r2SCAN+U run on ZnNi2TeO6 in Pnnm finished: Ni quadrupolar coupling constant C_Q (absolute value) = 3.84 MHz, frequency of the uppermost Ni NQR line = 1.96 MHz, V_zz at the Te nucleus = 12.9 ×10²¹ V/m², (V_xx − V_yy)/V_zz at the Te site = 0.13
HSE run on C₄H₁₆Cl₄CuN₂O₂ in #15 finished: calculated bandgap = 2.87 eV